formula, theory, interface energy [J/m²]
"interface between HfSi and Si(111), with Bi segregated at the interface", r²SCAN, 1.26